amorphous ternary oxide containing indium and zinc in a mole ratio of 2 to 1, In atom (bonded to 5 O; to 6 O without the defect; 2.61 Å from the defect) at two interstitial H from a split H2 (charge 0; as one H on metal and a hydroxyl; the metals nearest to either H are Zn at 1.8 Å, In at 2.0 Å, Zn at 2.5 Å, In at 2.6 Å and In at 2.6 Å) by HSE06 on r2SCAN geometries (remark: such values missed their lab check, which had only other elements; a learned potential made the glass) → quadrupole coupling C_Q of ¹¹⁵In 231 MHz
HfZrO$_4$ (hafnium zirconium oxide) (Pc, #7), H$_{\mathrm{i}}$-Mg$_{\mathrm{Hf}}$ pair, polar orthorhombic phase, Hf and Zr in alternate (001) planes, charge 0, spin 1/2, about C1 symmetry, nucleus: O with 2 Zr at 2.05 to 2.14 Å and 1 Hf at 2.15 Å, 2.78 Å from the atom with the most spin by PBEsol on HSE06 geometries (remark: this charge is never the stable one) → isotropic ¹⁷O hyperfine coupling a -3.96 MHz, axial ¹⁷O hyperfine coupling b (A∥ = a + 2b) -4.78 MHz, quadrupole coupling eQVzz/h of ¹⁷O 1.91 MHz, net spin on the atom (in its Voronoi cell) 0.028 electrons
hydroxylated monoclinic ZrO2(-111), with 2.3 terminal OH, 2.3 bridging OH and 2.3 H2O per nm², reaction O-H* + ZnEt2 → O-ZnEt* + C2H6 (first ligand exchange), 1.33 nm² cell by r2SCAN+rVV10 (remark: other bonds change too) → zero-point correction to the activation barrier (from the adsorbed state) -0.12 eV, zero-point correction to the transition-state energy (relative to the separated reactants) -0.13 eV, zero-point correction to the reaction energy (from the separated reactants to the separated products) -0.02 eV
third transition state in the aqueous cleavage of the Si-O bond of Si(OH)F2-OH by F⁻ with NH4⁺, 3 further explicit waters, etchant at 1 mol/L, its parts already together, associative path; at this point: Si-O breaks and H transfer by B3LYP-D4/C-PCM → Si-O distance (bond to the leaving group) 1.948 Å, magnitude of the imaginary frequency 730 cm-1
gaseous Ru(NH2)(hfac)(CO)2, name: amidodicarbonyl(hexafluoroacetylacetonato)ruthenium by r2SCAN-D4//ωB97X-D3(BJ) (remark: not checked against measurements) → vertical ionization energy 8.39 eV, adiabatic ionization energy 7.94 eV, vertical electron affinity 1.53 eV, adiabatic electron affinity 2.04 eV, anion vertical detachment energy 3.20 eV
amorphous ternary oxide containing gallium and zinc in a mole ratio of 1 to 5, O atom (neighbours Ga at 1.86 Å (which has 4 O), Zn at 1.96 Å (4 O), Zn at 2.04 Å (4 O), Zn at 2.05 Å (2 O); 2.43 Å from the defect) at an O vacancy with one H 2.6 Å away (charge -1; as H on metal; the missing O was bonded to 1 Ga and 2 Zn; the metals nearest to the vacant site are Zn at 1.4 Å, Zn at 1.5 Å, Zn at 1.8 Å, Ga at 2.5 Å and Zn at 2.9 Å) by LAK on r2SCAN geometries (remark: such values missed their lab check; a learned potential made the glass; it may ionize in a larger cell; metals trap two of the electrons, and in HSE06 such forms are almost never as stable as charge +1) → quadrupole coupling C_Q of ¹⁷O -2.52 MHz, field-gradient asymmetry η 0.36
Mo_i in amorphous Ga$_2$O$_3$, charge state +3, E$_F$ at midgap, averaged over the lowest-energy site of each cell by r2SCAN+rVV10 on r2SCAN geometries (remark: not checked against measurements; a learned potential made the glass; charge or spin leaves the guest in some cells) → solution energy (against bulk Mo) -2.81 eV
Ru (Fm$\bar{3}$m, #225), uniaxial strain ⊥ (110), zero transverse strain by r2SCAN (remark: run without spin, though a magnetic state lies lower at the highest stress; past the first instability in r2SCAN) → volume change (at 24% tensile strain) 24.0 %, volume change (at 27% tensile strain) 27.0 %
polar orthorhombic Hf$_{0.5}$Zr$_{0.5}$O$_2$ (space group 29) with cation-site Sc at 12.5% and compensating O vacancies on 3.12% of the O sublattice, ε = +2% (biaxial), (001) film, Hf$_{14}$Zr$_{14}$Sc$_4$O$_{62}$ SQS supercell, uniform P reversal, oxygen moving across the cation planes via a Pbcm structure by HSE06 on r2SCAN+rVV10 geometries (remark: not checked against measurements) → switching barrier 208.6 meV per formula unit
(0001) surface of fluorinated α-Al$_2$O$_3$, 15.3 F atoms/nm², ligand transfer F* + AlH(CH3)2 → H* + AlF(CH3)2, which hands H to a top Al atom (originally bonded to 3 O and 3 F), A = 1.37 nm² per surface cell by RPBE//r2SCAN+rVV10 (remark: r2SCAN+rVV10 missed its lab check on barriers; a lower path may exist) → activation barrier (from the adsorbed state) 1.84 eV, transition-state energy (relative to the separated reactants) 2.07 eV, reverse barrier (from the adsorbed products) 1.95 eV, overall barrier (largest rise from any state to a later one, desorption included) 2.07 eV
antipolar Pbca-ZrO$_2$ with 12.5% of the host cations replaced by holmium and 3.12% of the oxygen sites left vacant to compensate, σ = 0, single SQS configuration, Zr$_{28}$Ho$_4$O$_{62}$ by HSE06 on r2SCAN+rVV10 geometries (remark: not checked against measurements; a more distorted form of the stress-free polar phase is lower) → energy relative to the polar Pca21 phase -12.8 meV per formula unit
clean GaAs(111)B-2×2, neutral Ge atom on Ga's site, 1.66 nm² cell by r2SCAN+rVV10 (remark: a structure isn't fully relaxed) → mean length of the Ge atom's bonds to the host (in the fourth atomic layer) 2.49 Å
SiO2 on Si0.5Ge0.5(001) strained to Si, Si dangling bond (backed by two Si and one Ge, a centre of the Pb family) near the interface, 0.9 Å into the Si0.5Ge0.5 from interface 1, total charge 0, reaction: Si-F + H2O → Si-OH + HF by r2SCAN+rVV10 (remark: one path at one site in one model; not checked against measurements) → energy of the transition state relative to the neutral passivated site alone and H2O in the gas 0.63 eV, energy of the final state relative to the neutral passivated site alone and H2O in the gas -0.29 eV
HfH$_3$Cl + SiH$_4$ → HfH$_4$ + SiH$_3$Cl (gas-phase ligand exchange) by collision-limit rate theory on r2SCAN-D4//ωB97X-D3(BJ) (remark: not checked against measurements; no saddle was found, and the real rate may be far lower) → log10 of an upper bound on the rate constant in cm³ molecule⁻¹ s⁻¹ (100 °C, high-pressure limit) -29.6, log10 of an upper bound on the rate constant in cm³ molecule⁻¹ s⁻¹ (200 °C, high-pressure limit) -25.3, log10 of an upper bound on the rate constant in cm³ molecule⁻¹ s⁻¹ (300 °C, high-pressure limit) -22.5, log10 of an upper bound on the rate constant in cm³ molecule⁻¹ s⁻¹ (400 °C, high-pressure limit) -20.5
layered hexagonal (held flat) Zn$_{0.67}$Mg$_{0.33}$O with S on 2.08% of the anion sites, σ = 0, single SQS configuration, Zn$_{32}$Mg$_{16}$O$_{47}$S by r2SCAN (remark: not checked against measurements) → lattice constant a 3.455 Å, lattice constant c 4.395 Å
an O vacancy near the interface of Al2O3 on In-terminated InP(001), 5.8 Å into the amorphous Al2O3 from interface 1, the upper cation-terminated (001) face of InP against Al2O3, at a site bonded to 3 Al by HISS (remark: one site in one model; shallow levels aren't counted; a nearby site is lower; a lower state of another sort isn't counted; a lower structure may be missing) → stable charge across the gap of InP 2 e
F-43m GaP host with selenium incorporated at 1.56% of the phosphorus lattice positions (3.9×10²⁰ cm⁻³), regularly spaced neutral dopants, constrained to the pristine r2SCAN cell, no SO coupling by LAK on r2SCAN geometries (remark: not checked against measurements) → energy of the conduction valley at L relative to the band edge (undoped host) 0.229 eV, change on doping in the energy of the conduction valley at L relative to the band edge 0.010 eV, energy of the conduction valley at Γ relative to the band edge (undoped host) 0.660 eV
In-Ga-Zn oxide (amorphous, 1:2:1 metal atomic ratio), Ga atom (with a share of the trapped electrons; neighbours O at 1.89, 1.94 and 1.95 Å; nearest metal In at 2.81 Å; 1.81 Å from the defect) at an O vacancy with one H 3.9 Å away (charge -1; as H on metal; the missing O was bonded to 1 In, 2 Ga and 1 Zn; the metals nearest to the vacant site are Ga at 1.8 Å, In at 2.0 Å, In at 2.2 Å, Zn at 2.5 Å and In at 3.2 Å) by LAK on r2SCAN geometries (remark: such values missed their lab check; a learned potential made the glass; the structure isn't a minimum in HSE06; metals trap two of the electrons, and in HSE06 such forms are almost never as stable as charge +1) → quadrupole coupling C_Q of ⁷¹Ga -20.0 MHz, field-gradient asymmetry η 0.53
bare monoclinic HfO2(-111), surface Hf atom (bonded to 6 O, and to F of the adsorbate; 1.6 Å below the adsorbate-free surface's top heavy atom; one of 3 alike) beside the adsorbed product of the step WF5* → WF4* + F* (earlier: WF6 dissociates at its bond to F), coverage 0.76 per nm² by PBEsol ΔSCF on r2SCAN+rVV10 geometries (remark: its lab check passed, but had no case like this; the product may have lower forms; less sure for a transition metal in a compound) → core-level Hf 4f7/2 binding-energy shift (relative to the substrate's own line) 0.22 eV
first transition state for breaking the Si-N bond between Si(NHSiH$_3$)$_2$(NH$_2$) and NHSiH$_3$ (SiN cluster model) by H$_3$PO$_4$ together with H$_3$O⁺ in aqueous solution, 3 further explicit waters, etchant at 1 mol/L, its parts already together, associative path; at this point: Si-O forms by ωB97M-V/SMD//B3LYP-D4 → Si-N Wiberg bond order (bond to the leaving group) 0.83, intrinsic atomic orbital charge on the central Si 1.72 e, intrinsic atomic orbital charge on the leaving N -1.16 e, Si-O Wiberg bond order (forming bond) 0.18
α-cristobalite SiO$_2$ (101) slab, NH$_2$ coverage 4.9 nm⁻², etch step (*O)2Si(OH)2 + H2O(g) + H2O(g) → (*O)Si(OH)3 + *OH + H2O(g) (H2O breaking the Si-O back bond, with a second H2O as the proton's relay; once the site has reacted with 1 H2O), 1.63 nm² slab model by RPBE//r2SCAN+rVV10 (remark: r2SCAN+rVV10 missed its lab check on barriers; a higher saddle may lie on the way; a lower path may exist; the surface is metastable, as it has a lower form) → activation barrier (from the adsorbed state) 1.34 eV, transition-state energy (relative to the separated reactants) 1.03 eV, reverse barrier (from the adsorbed products) 0.83 eV
amorphous In-Ga-Zn oxide (In:Ga:Zn = 1:4:1), O atom (bonded to 1 Ga and 2 Zn; 2.89 Å from the defect) at an O vacancy holding two H (charge 0; as two H on metals; the missing O was bonded to 3 Ga; nearest metals Ga at 2.1 Å, Ga at 2.3 Å, Ga at 2.9 Å, Zn at 3.0 Å and Ga at 3.2 Å) by HSE06 on r2SCAN geometries (remark: such values missed their lab check; a learned potential made the glass; includes a lasting rearrangement of the glass) → quadrupole coupling C_Q of ¹⁷O 5.03 MHz
amorphous ternary oxide containing indium and gallium in a mole ratio of 2 to 1, O atom (bonded to 4 Ga at 1.90 to 2.15 Å), sample 4, generated by quenching, no defect introduced by r2SCAN with semicore states (remark: such values missed their lab check; a learned potential made the glass) → quadrupole coupling C_Q of ¹⁷O 1.53 MHz
Si(100)-(2×1), with one F on each dimer atom, one impact of a neutral 50 eV Ar atom, incident at 75° from the normal, on a line that passes 1.24 Å from F 1.5 Å above the top and 0.74 Å from F 1.5 Å above the top, slab at 0 K by r2SCAN molecular dynamics (remark: not checked against measurements; one trajectory, not a mean) → number of the slab's bonds left broken (between the atoms that remain, after relaxing) 2, number of new bonds in the slab (between the atoms that remain, after relaxing) 2